{"formula": "amorphous HfO2 with 6.7 OH per nm²", "case": "reaction Hf(NMe2)4 → HfC8H24N4(H)* (in which the surface's O-H bond parts, with what it took from the surface in brackets; Hf(NMe2)4 = tetrakis(dimethylamido)hafnium) at a full inhibitor layer of butyl(dimethylamino)dimethylsilane (bound by SiMe2(nBu)(NMe2) + H* → SiC6H15* + C2H7N; 2.5 per nm²), 1.19 nm² cell", "xc": "r²SCAN+rVV10", "remark": "one patch of a glass that a learned potential made", "transition-state Bader charge of the reacting O atom [e]": -1.32, "transition-state Bader charge of the reacting H atom [e]": 0.56, "transition-state Bader charge of the reacting N atom [e]": -1.20}
{"formula": "clean TiN(100)", "case": "reaction [C8H17S]* + Ru(EtCp)2 → EtCp* + [C8H17S]Ru(EtCp) (Ru(EtCp)2 = bis(ethylcyclopentadienyl)ruthenium) at a full inhibitor layer of 1-octanethiol (bound by OctSH → C8H17S* + ½ H2; 5.6 per nm²), supercell area of 1.78 nm²", "xc": "optB88-vdW//r²SCAN+rVV10", "remark": "not checked against measurements; from a constrained structure, not a true saddle; its electronic state is in doubt", "activation energy from the adsorbed state [eV]": 13.44}
{"formula": "clean Cu(111)", "case": "SiH3(NSi2H6) adsorbed on a full inhibitor layer of aniline (bound by aniline → C6H6N* + ½ H2; 5.4 per nm²), 1.48 nm² surface unit cell, gas-phase pressure of 10 Pa", "xc": "transition-state theory on r²SCAN+rVV10", "remark": "not checked against measurements; with estimated vibrations", "log10 of the equilibrium fractional coverage by the intact molecule at 250 °C, ignoring reactions": -9.8}
{"formula": "0.50 ML O/W(110) in the (2×1) phase (3-fold hollow sites)", "case": "bis(ethylcyclopentadienyl)ruthenium adsorbed, supercell area of 1.13 nm²", "xc": "transition-state theory on optB88-vdW//r²SCAN+rVV10", "remark": "not checked against measurements", "Arrhenius activation energy of molecular desorption at 250 °C [eV]": 0.98, "log10 of the rate constant for non-dissociative desorption in s⁻¹ at 150 °C": 5.4, "log10 of the rate constant for non-dissociative desorption in s⁻¹ at 250 °C": 7.7, "log10 of the rate constant for non-dissociative desorption in s⁻¹ at 350 °C": 9.2, "log10 of the rate constant for non-dissociative desorption in s⁻¹ at 450 °C": 10.3}
{"formula": "amorphous SiO₂ after drying, with exposed, strained Si and a free OH coverage of 1.4 per nm²", "case": "reaction RuCp2 → Ru(C5H5)* + C5H5* (opening one of the surface's Si-O bonds; RuCp2 = bis(cyclopentadienyl)ruthenium), 1.45 nm² surface unit cell, gas-phase pressure of 10 Pa", "xc": "transition-state theory on r²SCAN+rVV10", "remark": "this method missed its lab check on sticking probabilities; an unconfirmed saddle; one patch of a glass that a learned potential made; the product can fall back, so it assumes a further step that takes 1 s; the slab has a lower form; with estimated vibrations", "log10 of the site-normalized net reaction rate in s⁻¹ at 150 °C, with competing channels neglected": -12.8, "log10 of the site-normalized net reaction rate in s⁻¹ at 250 °C, with competing channels neglected": -12.6, "log10 of the site-normalized net reaction rate in s⁻¹ at 350 °C, with competing channels neglected": -12.5, "log10 of the site-normalized net reaction rate in s⁻¹ at 450 °C, with competing channels neglected": -12.3}
{"formula": "clean Ru(0001)", "case": "reaction Ru(tmm)(CO)3 → Ru(tmm)(CO)2* + CO* (Ru(tmm)(CO)3 = tricarbonyl(trimethylenemethane)ruthenium) at a full inhibitor layer of pinacolborane (bound by HBpin → BC6H12O2* + ½ H2; 2.5 per nm²), less one molecule per cell,, 1.57 nm² surface unit cell, gas-phase pressure of 10 Pa", "xc": "transition-state theory on rev-vdW-DF2//r²SCAN+rVV10", "remark": "not checked against measurements; from a constrained structure, not a true saddle; with estimated vibrations", "log10 of the back-reaction rate constant in s⁻¹ at 250 °C": 11.1, "log₁₀ of the forward reaction rate per surface site (s⁻¹) at 250 °C, back reaction ignored": 4.2}
{"formula": "clean c-TaN(100), distorted", "case": "HfCl4 adsorbed on a full inhibitor layer of 3-hexyne (bound by hexyne → C6H9* + ½ H2; 3.2 per nm²), less one molecule per cell,, 1.54 nm² surface unit cell, gas-phase pressure of 10 Pa", "xc": "transition-state theory on optB88-vdW//r²SCAN+rVV10", "remark": "not checked against measurements; it binds more strongly between the inhibitors; its electronic state is in doubt; the ideal slab's distortion is peculiar to this cell; with estimated vibrations", "log10 of the equilibrium fractional coverage by the intact molecule at 250 °C, ignoring reactions": -3.9}